polar orthorhombic (Pca21) ZrO2 with Ti on 6.25% of the cation sites, (001) film at 0% biaxial strain, one quasi-random Zr30Ti2O64 cell, uniform polarization reversal with oxygen crossing the cation planes, through Pbcm
functional: DFT-PBEsol
remark: the same calculation in r2SCAN+rVV10 missed its lab check; real films switch at far lower fields
ideal coercive field from the steepest point of the switching energy profile, forward: 13.7 MV/cm
intrinsic Ec from the steepest slope of the path (backward): 13.7 MV/cm